Relaxed structures from a DFT study of a Si vacancy near the interface of Si3N4 on Si(111)

They can include metastable forms and reference structures, such as a clean host or a free molecule. Learned potentials proposed many of the starting structures, and made any amorphous part.

A periodic cell (H25N83Si171, charge +1, net moment 1 μB), relaxed in r2SCAN:
279
Lattice="11.5491 0 0 0 13.3358 0 -0.9832 0.6514 26.3475" pbc="T T T"
Si 1.603 3.399 0.493
Si 7.413 6.512 0.452
Si 11.125 6.69 0.481
Si 3.606 6.941 0.582
Si 11.218 0.322 0.736
Si 5.267 3.611 0.695
Si 1.785 10.191 0.673
Si 5.686 10.224 0.719
Si 3.488 0.199 0.764
Si 9.318 10.252 0.935
Si 9.342 3.391 1
Si 7.484 0.2 1.152
Si 1.633 5.702 1.192
Si 11.313 9.011 1.278
Si 7.47 8.868 1.392
Si 5.433 5.768 1.537
Si 3.686 9.121 1.48
Si 1.573 12.41 1.501
Si 3.48 2.395 1.571
Si 7.255 2.493 1.619
Si 9.304 5.669 1.605
Si 5.461 12.422 1.559
Si 11.323 2.422 1.728
Si 9.427 12.437 1.812
Si 1.667 5.718 3.689
Si 11.323 9.042 3.736
Si 7.446 9.01 3.799
Si 3.558 2.413 3.924
Si 5.51 5.767 3.909
Si 3.638 9.1 3.851
Si 1.635 12.424 3.881
Si 5.484 12.441 3.907
Si 7.383 2.444 3.966
Si 11.309 2.406 4.044
Si 9.335 5.729 3.957
Si 9.426 12.42 4.096
Si 1.694 7.94 4.553
Si 9.392 7.975 4.626
Si 7.421 11.278 4.618
Si 5.48 1.316 4.742
Si 3.564 4.641 4.655
Si 11.311 4.654 4.676
Si 5.524 7.981 4.688
Si 11.334 11.242 4.707
Si 3.575 11.325 4.672
Si 1.676 1.282 4.77
Si 9.332 1.333 4.774
Si 7.401 4.638 4.773
Si 1.7 7.957 6.949
Si -0.259 4.643 7.049
Si 5.519 7.992 7.042
Si 9.375 7.977 6.988
Si 7.419 11.316 6.997
Si 3.601 11.364 7.039
Si 1.691 1.307 7.124
Si 5.514 1.326 7.104
Si 9.348 1.315 7.13
Si 3.59 4.626 7.052
Si 7.418 4.625 7.14
Si -0.225 11.309 7.052
Si 9.357 10.209 7.731
Si 3.607 6.843 7.807
Si -0.238 6.872 7.757
Si 7.438 6.873 7.807
Si 1.704 10.194 7.751
Si 5.505 10.224 7.822
Si -0.248 0.215 7.884
Si 3.62 0.238 7.945
Si 1.656 3.541 7.874
Si 9.366 3.523 7.921
Si 7.413 13.525 7.902
Si 5.489 3.516 7.975
Si -0.247 6.881 10.098
Si 1.716 10.229 10.076
Si 9.365 10.225 10.056
Si 3.634 6.82 10.172
Si 7.435 6.875 10.15
Si 5.511 10.232 10.184
Si -0.221 0.259 10.265
Si 3.646 0.288 10.334
Si 9.357 3.498 10.31
Si 1.647 3.567 10.252
Si 7.419 13.528 10.301
Si 5.52 3.505 10.411
Si -0.234 9.13 10.729
Si 3.58 9.054 10.849
Si 9.366 5.773 10.885
Si 7.462 9.104 10.862
Si 1.733 12.445 10.938
Si 9.396 12.409 10.906
Si 1.657 5.815 10.966
Si 5.568 5.761 11.093
Si -0.24 2.483 11.195
Si 5.499 12.398 11.158
Si 7.464 2.373 11.254
Si 3.505 2.522 11.256
N 3.204 2.761 13.03
Si -0.207 9.154 13.013
Si 9.375 5.832 13.202
Si 7.427 9.033 13.179
Si 3.51 9.056 13.16
Si 9.446 12.346 13.223
Si 1.747 5.842 13.336
Si 1.84 12.602 13.279
Si 5.582 5.649 13.513
Si 5.493 12.264 13.581
Si 7.553 2.302 13.742
Si -0.123 2.578 13.67
Si 3.554 4.351 13.801
Si 9.43 8.082 13.888
Si -0.078 11.355 13.905
Si 2.089 1.639 13.978
Si 5.432 8.04 14.022
Si 1.569 8.081 14.087
Si 7.535 11.197 14.057
Si -0.244 5.041 14.221
Si 3.458 11.129 14.199
Si 9.655 1.052 14.334
Si 7.649 4.662 14.344
Si 5.562 1.098 14.4
N 3.294 3.91 15.545
H 7.712 11.005 15.53
H 2.28 4.049 15.642
N 9.719 8.232 15.61
N 5.413 8.67 15.636
N 0.199 11.213 15.639
N 1.078 8.42 15.819
N 3.042 10.454 15.829
N -0.521 5.863 15.85
N 9.926 13.564 15.893
N 4.785 1.141 16.044
H 9.411 9.124 15.991
Si 3.305 2.032 16.12
N 8.066 4.87 16.052
H 6.185 8.351 16.218
Si -0.393 7.62 16.335
Si 1.371 10.102 16.338
H 7.987 2.002 16.437
H -0.401 3.116 16.589
Si 4.339 9.566 16.634
N 7.043 2.295 16.653
Si 9.704 5.025 16.652
Si -0.482 12.401 16.685
N 10.2 3.371 16.831
Si 7.059 3.947 17.201
Si 3.911 4.309 17.217
N 7.105 13.008 17.247
Si 8.848 13.273 17.218
Si 5.978 1.135 17.341
N 5.514 4.492 17.338
H 3.221 7.65 17.485
H 8.223 7.852 17.542
H 1.911 5.527 17.635
H 3.553 12.395 17.585
N 3.153 2.745 17.712
N 5.261 10.559 17.68
N 9.773 11.881 17.706
N 0.771 13.074 17.692
N 3.67 8.507 17.79
N 2.851 5.433 18.003
N 1.011 10.41 18.033
Si 6.648 11.502 18.032
H 0.561 0.661 18.058
N 10.872 8.146 18.065
N 9.597 5.797 18.185
Si 9.623 2.726 18.301
N 9.346 1.052 18.416
Si 9.304 7.426 18.423
N 7.887 10.36 18.533
N 3.264 12.141 18.525
N 8.122 3.614 18.601
Si 1.599 11.937 18.714
H 10.125 5.365 18.936
N 5.101 1.422 18.956
Si 0.112 9.338 19.053
H 0.15 3.501 19.164
Si 4.496 11.142 19.191
Si 9.282 11.199 19.166
Si 3.69 2.495 19.344
Si 4.447 8.36 19.297
N -0.629 2.914 19.432
N 6.142 8.11 19.353
H 7.303 1.04 19.516
N 5.919 12.079 19.467
Si 3.034 5.547 19.714
Si 7.359 9.249 19.676
Si 8.669 0.663 19.938
H 1.68 1.441 19.938
N 8.486 7.765 20.004
N 10.367 10.138 20.028
Si 7.761 4.183 20.147
N 3.697 7.086 20.105
Si 5.578 13.596 20.146
N 4.025 4.114 20.169
N 6.556 5.41 20.223
N 4.154 9.794 20.267
N 8.611 12.327 20.317
N 2.403 1.959 20.433
N 1.208 8.994 20.361
N 1.516 11.961 20.444
N 1.508 6.098 20.523
Si 6.824 7.002 20.458
Si 2.213 7.669 20.829
H 9.079 7.869 20.835
N 9.25 4.529 20.922
Si 10.352 3.164 21.015
N 9.139 1.825 21.134
N 6.746 3.243 21.203
Si 5.462 4.394 21.169
N 7.21 9.928 21.213
N 4.374 12.936 21.239
Si 1.371 10.482 21.38
N 6.549 0.672 21.55
Si 2.778 12.497 21.617
Si 7.754 11.538 21.718
N 0.328 3.909 21.776
Si 10.227 10.089 21.804
Si 0.651 5.571 21.903
Si 7.585 1.974 21.963
Si 3.783 9.634 22.038
N 6.523 7.346 22.128
Si 2.052 1.964 22.177
N 2.756 10.923 22.338
N 2.756 8.233 22.372
Si 9.403 5.041 22.516
N 10.696 6.199 22.526
Si 6.612 8.967 22.55
N 0.164 10.428 22.531
N 9.133 11.163 22.606
Si 5.487 13.136 22.554
N 2.415 13.682 22.736
N 5.15 4.985 22.821
N 9.612 8.691 22.768
N 6.538 11.897 22.997
H 2.605 5.485 23.082
N 5.091 9.548 23.07
N 0.586 1.917 23.18
N 3.312 2.701 23.211
N 8.031 5.499 23.317
N 1.686 5.884 23.274
N 9.934 3.604 23.377
Si 6.43 6.102 23.374
Si 0.087 3.523 23.485
N 7.794 1.91 23.657
Si 10.483 7.469 23.663
Si 1.982 7.54 23.779
Si 8.914 9.921 23.804
Si 3.284 1.081 24.005
Si 4.366 3.859 23.977
N 4.949 13.912 23.989
N 0.431 8.201 24.136
N 7.295 9.535 24.083
Si 5.952 10.66 24.073
Si 0.207 9.942 24.193
Si 6.338 1.534 24.552
Si 9.109 2.67 24.58
N 5.58 2.994 24.846
Si 0.575 1.708 24.892
N 10.185 10.168 24.913
Si 8.333 5.705 25.002
H 3.915 7.955 24.981
H 2.058 11.164 24.996
N 6.705 6.448 25.143
N 9.667 6.875 25.136
N 0.618 3.492 25.157
H 6.253 3.67 25.205
N 2.961 7.669 25.182
H 4.942 12.264 25.213
N 10.337 1.471 25.348
H 3.319 5.552 25.314
N 1.147 10.828 25.283
H 10.145 11.095 25.32
N 2.159 1 25.368
N 3.856 4.695 25.375
N 5.061 11.263 25.376
N 8.534 4.039 25.593
H 7.66 13.348 25.602
H 8.15 11.294 25.843
N 7.05 0.779 25.86

A periodic cell (H25N83Si171), relaxed in r2SCAN:
279
Lattice="11.5491 0 0 0 13.3358 0 -0.9832 0.6514 26.3475" pbc="T T T"
Si 7.417 6.512 0.449
Si 1.607 3.4 0.495
Si 11.129 6.692 0.475
Si 3.607 6.94 0.573
Si 11.226 0.325 0.739
Si 5.269 3.609 0.698
Si 1.787 10.193 0.67
Si 5.686 10.223 0.723
Si 3.493 0.2 0.771
Si 9.319 10.254 0.934
Si 9.341 3.395 1.008
Si 7.489 0.202 1.155
Si 1.634 5.703 1.19
Si 11.313 9.014 1.274
Si 7.471 8.869 1.395
Si 5.433 5.771 1.531
Si 3.684 9.119 1.478
Si 1.576 12.411 1.504
Si 3.48 2.396 1.578
Si 7.254 2.494 1.621
Si 9.307 5.675 1.603
Si 5.465 12.423 1.558
Si 11.323 2.425 1.733
Si 9.432 12.439 1.815
Si 1.657 5.722 3.685
Si 11.317 9.048 3.732
Si 7.44 9.014 3.801
Si 3.629 9.102 3.849
Si 3.551 2.416 3.927
Si 9.328 5.739 3.95
Si 5.5 5.774 3.902
Si 1.629 12.429 3.883
Si 5.48 12.444 3.905
Si 7.377 2.447 3.967
Si 11.302 2.41 4.048
Si 9.421 12.423 4.099
Si 1.684 7.942 4.552
Si 9.388 7.982 4.628
Si 7.414 11.282 4.621
Si 5.474 1.319 4.741
Si 3.553 4.646 4.65
Si 11.297 4.661 4.673
Si 5.514 7.986 4.688
Si 11.328 11.246 4.709
Si 3.569 11.329 4.671
Si 1.669 1.286 4.778
Si 9.325 1.336 4.779
Si 7.394 4.647 4.758
Si 1.684 7.957 6.946
Si 3.568 4.633 7.042
Si 11.262 4.651 7.045
Si 5.501 7.997 7.041
Si 9.365 7.984 6.99
Si 7.405 11.32 6.999
Si 3.59 11.371 7.038
Si 1.68 1.314 7.132
Si 5.505 1.332 7.098
Si 9.334 1.318 7.135
Si 7.403 4.638 7.117
Si -0.235 11.315 7.053
Si 1.693 10.195 7.744
Si 9.346 10.216 7.731
Si 3.588 6.845 7.807
Si -0.253 6.876 7.77
Si 7.423 6.882 7.797
Si 5.49 10.229 7.825
Si -0.26 0.22 7.892
Si 3.615 0.245 7.949
Si 5.479 3.532 7.946
Si 9.334 3.53 7.92
Si 1.626 3.555 7.864
Si 7.397 13.528 7.908
Si -0.264 6.883 10.116
Si 7.413 6.886 10.136
Si 1.704 10.229 10.066
Si 9.351 10.234 10.054
Si 1.587 3.595 10.235
Si 3.61 6.816 10.171
Si 5.491 10.24 10.187
Si -0.236 0.261 10.274
Si 3.64 0.317 10.338
Si 9.302 3.502 10.309
Si 7.395 13.532 10.309
Si 5.505 3.534 10.365
Si -0.25 9.138 10.728
Si 3.563 9.049 10.843
Si 9.334 5.781 10.886
Si 7.447 9.113 10.851
Si 1.735 12.444 10.919
Si 9.377 12.416 10.906
Si 1.638 5.822 11.006
Si 5.553 5.776 11.09
Si -0.295 2.495 11.183
Si 3.477 2.598 11.185
Si 5.484 12.398 11.184
Si 7.401 2.373 11.27
N 3.204 2.848 12.925
Si -0.219 9.169 13.012
Si 9.305 5.841 13.203
Si 3.488 8.993 13.152
Si 7.412 9.012 13.164
Si 9.444 12.339 13.222
Si 1.92 12.579 13.248
Si 1.71 5.8 13.391
Si 5.522 5.649 13.506
Si -0.414 2.663 13.632
Si 5.535 12.153 13.612
Si 7.338 2.261 13.786
Si 3.022 1.365 13.898
Si 3.521 4.322 13.908
Si 9.408 8.084 13.877
Si -0.049 11.385 13.895
Si 5.426 8.017 14.009
Si 1.534 8.051 14.084
Si 7.577 11.139 14.063
H 0.842 2.024 14.163
Si -0.322 5.068 14.209
Si 3.475 11.051 14.177
Si 9.488 1.048 14.333
Si 7.573 4.647 14.352
Si 5.309 0.942 14.47
N 3.548 3.78 15.537
H 7.761 10.947 15.537
N 9.693 8.259 15.599
N 5.415 8.661 15.621
N 0.204 11.22 15.627
N -0.584 5.884 15.837
N 1.052 8.421 15.811
N 3.043 10.426 15.822
N 9.904 13.566 15.881
H 9.403 9.164 15.963
Si 3.403 2.095 16.129
N 8.028 4.854 16.053
N 4.774 0.975 16.19
H 6.184 8.33 16.201
Si -0.423 7.629 16.323
Si 1.369 10.098 16.328
H 7.933 2.021 16.411
H -0.386 3.178 16.601
Si 9.663 5.031 16.646
Si 4.347 9.554 16.629
N 7 2.302 16.685
Si -0.474 12.414 16.669
N 10.196 3.386 16.818
Si 7.026 3.955 17.239
Si 3.933 4.307 17.16
Si 8.865 13.27 17.231
N 7.139 12.995 17.282
Si 5.994 1.101 17.395
N 5.522 4.55 17.486
H 3.241 7.629 17.487
H 8.215 7.873 17.549
H 1.908 5.427 17.624
H 3.582 12.471 17.62
N 3.188 2.749 17.744
N 5.276 10.548 17.678
N 9.796 11.88 17.706
N 0.787 13.063 17.677
N 3.684 8.494 17.786
H 0.719 0.704 17.933
N 2.861 5.437 17.969
N 1.014 10.41 18.027
Si 6.662 11.494 18.043
N 10.861 8.152 18.06
N 9.566 5.805 18.181
Si 9.63 2.73 18.287
N 9.369 1.055 18.418
Si 9.296 7.435 18.422
N 7.903 10.358 18.543
N 3.276 12.14 18.531
N 8.136 3.608 18.611
Si 1.61 11.939 18.706
H 10.084 5.362 18.932
N 5.134 1.422 19.013
Si 0.118 9.334 19.046
H 0.16 3.521 19.137
Si 4.502 11.132 19.18
Si 9.3 11.201 19.164
Si 4.459 8.351 19.292
Si 3.721 2.504 19.352
N -0.614 2.93 19.41
N 6.154 8.11 19.362
H 7.333 1.054 19.541
N 5.923 12.067 19.478
Si 3.055 5.535 19.679
Si 7.371 9.25 19.685
Si 8.697 0.666 19.94
H 1.664 1.517 19.93
N 8.494 7.768 20.013
N 10.379 10.138 20.03
N 3.71 7.076 20.097
N 4.032 4.116 20.199
Si 7.769 4.172 20.154
Si 5.588 13.581 20.174
N 6.578 5.407 20.257
N 4.159 9.787 20.263
N 8.632 12.328 20.319
N 2.424 1.95 20.449
N 1.215 8.986 20.355
N 1.529 11.954 20.443
N 1.517 6.091 20.506
Si 6.836 7.001 20.464
Si 2.224 7.657 20.813
H 9.094 7.867 20.839
N 9.259 4.523 20.928
Si 10.37 3.17 20.99
N 9.169 1.825 21.143
N 6.755 3.23 21.213
Si 5.469 4.39 21.177
N 7.219 9.935 21.221
N 4.392 12.932 21.273
Si 1.38 10.475 21.372
N 6.585 0.644 21.57
Si 2.788 12.49 21.623
Si 7.763 11.549 21.722
N 0.323 3.91 21.772
Si 10.234 10.092 21.802
Si 0.658 5.569 21.884
Si 7.607 1.967 21.966
Si 3.79 9.626 22.032
N 6.531 7.35 22.134
Si 2.075 1.949 22.18
N 2.762 10.912 22.339
N 2.765 8.221 22.362
Si 9.417 5.037 22.519
N 10.705 6.203 22.517
N 0.173 10.424 22.528
Si 6.62 8.969 22.552
N 9.141 11.165 22.611
Si 5.507 13.13 22.578
N 5.162 4.982 22.832
N 9.619 8.693 22.768
N 2.426 13.668 22.754
N 6.552 11.889 23.021
H 2.611 5.481 23.061
N 5.096 9.544 23.072
N 0.605 1.924 23.184
N 3.331 2.69 23.22
N 8.042 5.5 23.319
N 1.691 5.875 23.263
N 9.95 3.624 23.409
Si 6.44 6.101 23.372
Si 0.1 3.529 23.483
N 7.812 1.915 23.664
Si 10.491 7.469 23.656
Si 1.989 7.533 23.766
Si 8.92 9.92 23.804
Si 3.298 1.076 24.015
Si 4.379 3.856 23.981
N 4.966 13.913 24.008
N 0.44 8.197 24.132
N 7.302 9.528 24.091
Si 5.957 10.65 24.081
Si 0.215 9.938 24.188
Si 6.356 1.542 24.558
Si 9.122 2.679 24.59
Si 0.591 1.715 24.894
N 5.597 3.001 24.856
N 10.193 10.166 24.913
Si 8.341 5.706 25
H 3.923 7.927 24.974
H 2.063 11.161 24.994
N 6.713 6.448 25.144
N 9.675 6.875 25.132
N 0.635 3.495 25.161
H 6.273 3.679 25.204
N 2.963 7.664 25.174
H 4.951 12.259 25.217
H 3.301 5.532 25.315
N 1.152 10.827 25.281
H 10.155 11.095 25.315
N 2.169 1.001 25.377
N 10.351 1.477 25.356
N 3.856 4.687 25.379
N 5.061 11.256 25.381
N 8.533 4.043 25.603
H 7.67 13.351 25.608
H 8.151 11.297 25.843
N 7.069 0.788 25.867

A periodic cell (H25N83Si171), relaxed in r2SCAN:
279
Lattice="11.5491 0 0 0 13.3358 0 -0.9832 0.6514 26.3475" pbc="T T T"
Si 7.413 6.512 0.449
Si 1.604 3.399 0.493
Si 11.125 6.689 0.479
Si 3.605 6.941 0.575
Si 11.221 0.324 0.737
Si 5.266 3.609 0.695
Si 1.784 10.192 0.673
Si 5.686 10.225 0.72
Si 3.489 0.2 0.765
Si 9.317 10.253 0.936
Si 9.338 3.393 1.005
Si 7.485 0.202 1.152
Si 1.632 5.702 1.193
Si 11.312 9.012 1.279
Si 7.469 8.869 1.395
Si 5.431 5.769 1.534
Si 3.684 9.121 1.481
Si 1.574 12.411 1.504
Si 3.478 2.396 1.576
Si 7.251 2.493 1.623
Si 9.301 5.672 1.606
Si 5.461 12.424 1.561
Si 11.321 2.424 1.731
Si 9.428 12.439 1.814
Si 1.661 5.721 3.691
Si 11.319 9.046 3.737
Si 7.441 9.014 3.803
Si 3.552 2.415 3.929
Si 5.502 5.771 3.908
Si 3.632 9.103 3.854
Si 1.631 12.428 3.885
Si 5.479 12.445 3.911
Si 7.375 2.445 3.971
Si 11.303 2.409 4.048
Si 9.325 5.734 3.957
Si 9.421 12.423 4.099
Si 1.688 7.943 4.558
Si 9.388 7.98 4.63
Si 7.416 11.282 4.625
Si 3.558 4.644 4.66
Si 11.299 4.66 4.673
Si 5.518 7.985 4.694
Si 11.329 11.245 4.711
Si 3.57 11.329 4.679
Si 1.671 1.284 4.779
Si 5.473 1.318 4.752
Si 9.326 1.335 4.781
Si 7.391 4.641 4.776
Si 11.27 4.651 7.043
Si 1.691 7.961 6.955
Si 5.51 7.997 7.048
Si 9.369 7.982 6.992
Si 7.41 11.321 7.004
Si 3.593 11.372 7.049
Si 1.684 1.312 7.134
Si 5.503 1.33 7.115
Si 9.338 1.319 7.136
Si 3.579 4.63 7.057
Si 7.401 4.628 7.144
Si -0.232 11.314 7.056
Si 9.35 10.214 7.736
Si 3.596 6.847 7.815
Si -0.247 6.876 7.769
Si 7.432 6.878 7.807
Si 1.696 10.199 7.758
Si 5.497 10.229 7.832
Si -0.257 0.22 7.892
Si 9.349 3.529 7.925
Si 1.632 3.554 7.865
Si 7.403 13.53 7.915
Si 3.613 0.244 7.969
Si 5.474 3.519 7.993
Si -0.252 6.882 10.114
Si 7.427 6.879 10.147
Si 1.708 10.236 10.082
Si 9.358 10.23 10.061
Si 1.6 3.593 10.233
Si 3.622 6.823 10.18
Si 5.501 10.242 10.195
Si -0.229 0.265 10.273
Si 9.332 3.502 10.315
Si 7.409 13.533 10.316
Si 3.635 0.307 10.366
Si 5.491 3.509 10.435
Si -0.242 9.134 10.733
Si 9.354 5.777 10.896
Si 3.571 9.058 10.853
Si 7.454 9.107 10.861
Si 9.389 12.414 10.912
Si 1.65 5.823 11.001
Si 1.725 12.449 10.952
Si 5.563 5.771 11.093
Si -0.266 2.491 11.2
Si 5.496 12.403 11.19
Si 7.446 2.375 11.278
Si 3.434 2.566 11.258
N 3.026 2.856 12.976
Si -0.214 9.158 13.017
Si 9.359 5.815 13.216
Si 7.431 9.005 13.175
Si 3.501 9.057 13.164
Si 9.455 12.343 13.229
Si 1.845 12.634 13.292
Si 1.736 5.84 13.381
H 4.641 1.675 13.544
Si 5.542 5.637 13.499
Si 5.548 12.2 13.618
Si -0.154 2.586 13.673
Si 7.58 2.278 13.778
Si 3.51 4.337 13.891
Si 9.429 8.063 13.884
Si -0.065 11.359 13.9
Si 2.041 1.694 13.999
Si 5.427 8.025 14.011
Si 1.557 8.079 14.087
Si 7.575 11.144 14.066
Si -0.258 5.037 14.229
Si 3.463 11.134 14.199
Si 9.655 1.055 14.334
Si 5.606 1.032 14.445
Si 7.619 4.654 14.355
N 3.543 3.808 15.517
H 7.765 10.951 15.539
N 9.712 8.237 15.606
N 5.41 8.662 15.626
N 0.194 11.207 15.637
N -0.548 5.87 15.849
N 1.069 8.422 15.819
N 3.04 10.45 15.826
N 9.932 13.562 15.894
H 9.418 9.141 15.97
N 4.776 1.087 16.051
Si 3.354 2.132 16.063
N 8.042 4.871 16.061
H 6.171 8.325 16.213
Si -0.401 7.618 16.331
Si 1.369 10.1 16.335
H 7.952 2.021 16.446
H -0.389 3.162 16.602
Si 9.681 5.031 16.649
Si 4.341 9.563 16.625
N 7.013 2.311 16.688
Si -0.477 12.401 16.681
N 10.196 3.38 16.82
Si 3.931 4.308 17.146
Si 7.032 3.964 17.236
N 7.112 13.006 17.244
Si 8.853 13.275 17.217
Si 5.952 1.129 17.342
N 5.521 4.545 17.471
H 3.232 7.639 17.479
H 8.218 7.864 17.544
H 1.907 5.433 17.605
H 3.565 12.441 17.606
N 3.171 2.744 17.704
N 5.268 10.554 17.674
N 9.78 11.883 17.708
N 0.783 13.061 17.683
N 3.674 8.503 17.782
H 0.683 0.694 17.959
N 2.857 5.434 17.96
N 1.012 10.411 18.033
Si 6.653 11.503 18.027
N 10.867 8.15 18.064
N 9.584 5.804 18.185
Si 9.623 2.731 18.289
N 9.349 1.057 18.412
Si 9.3 7.433 18.419
N 7.893 10.363 18.536
N 3.271 12.14 18.53
N 8.134 3.617 18.611
Si 1.606 11.936 18.711
H 10.124 5.374 18.927
N 5.105 1.413 18.966
H 0.167 3.492 19.141
Si 0.114 9.336 19.05
Si 4.502 11.137 19.182
Si 9.287 11.203 19.165
Si 3.697 2.503 19.319
Si 4.45 8.355 19.287
N -0.622 2.921 19.415
N 6.146 8.112 19.355
H 7.31 1.045 19.524
N 5.924 12.074 19.467
Si 3.045 5.537 19.669
Si 7.363 9.252 19.677
Si 8.677 0.667 19.934
H 1.676 1.462 19.931
N 8.487 7.771 20.006
N 10.371 10.14 20.03
N 3.701 7.078 20.088
Si 5.581 13.59 20.148
N 4.021 4.113 20.18
Si 7.764 4.181 20.152
N 6.568 5.412 20.248
N 4.156 9.79 20.261
N 8.62 12.33 20.319
N 2.413 1.955 20.431
N 1.21 8.988 20.359
N 1.521 11.955 20.444
N 1.511 6.091 20.503
Si 6.828 7.005 20.458
Si 2.219 7.657 20.813
H 9.084 7.872 20.835
N 9.254 4.525 20.929
Si 10.36 3.168 20.993
N 9.151 1.827 21.135
N 6.746 3.238 21.206
Si 5.458 4.391 21.164
N 7.214 9.933 21.216
N 4.382 12.93 21.249
Si 1.375 10.476 21.376
N 6.56 0.663 21.554
Si 2.783 12.491 21.616
Si 7.758 11.545 21.718
N 0.322 3.908 21.771
Si 10.23 10.091 21.802
Si 0.655 5.569 21.884
Si 7.592 1.973 21.96
Si 3.787 9.629 22.029
N 6.525 7.351 22.13
Si 2.064 1.958 22.168
N 2.759 10.915 22.338
N 2.764 8.223 22.361
Si 9.411 5.038 22.519
N 10.702 6.2 22.522
Si 6.615 8.971 22.549
N 0.168 10.426 22.53
N 9.136 11.164 22.608
Si 5.494 13.134 22.558
N 2.42 13.676 22.739
N 5.153 4.984 22.824
N 9.616 8.692 22.768
N 6.546 11.897 23.007
H 2.612 5.487 23.054
N 5.093 9.55 23.068
N 0.597 1.921 23.18
N 3.319 2.696 23.212
N 8.036 5.501 23.317
N 1.691 5.877 23.259
N 9.942 3.618 23.401
Si 6.433 6.101 23.368
Si 0.093 3.526 23.481
N 7.801 1.913 23.657
Si 10.487 7.468 23.658
Si 1.987 7.534 23.766
Si 8.916 9.921 23.803
Si 3.288 1.08 24.004
Si 4.37 3.858 23.975
N 4.955 13.912 23.993
N 0.437 8.197 24.132
N 7.297 9.534 24.086
Si 5.954 10.659 24.073
Si 0.21 9.938 24.19
Si 6.344 1.537 24.55
Si 9.112 2.675 24.585
N 5.585 2.997 24.849
Si 0.583 1.712 24.89
N 10.188 10.164 24.913
Si 8.334 5.705 25
H 3.92 7.932 24.975
H 2.059 11.161 24.995
N 6.707 6.448 25.142
N 9.67 6.874 25.135
N 0.628 3.493 25.158
H 6.261 3.673 25.202
N 2.96 7.666 25.175
H 4.942 12.263 25.212
H 3.303 5.537 25.313
N 1.148 10.825 25.283
H 10.151 11.091 25.32
N 2.163 0.999 25.37
N 10.344 1.475 25.352
N 3.854 4.689 25.375
N 5.061 11.261 25.378
N 8.527 4.041 25.6
H 7.661 13.35 25.604
H 8.152 11.295 25.844
N 7.055 0.784 25.861
